DFT results

When V2MoCo9 (space group P-3m1) is calculated with WC (remark: doubtful: it includes the strain energy of another functional's geometry), the alloy formation enthalpy from the Pm-3m parent compounds VCo3 and MoCo3 is -1.001 meV per atom.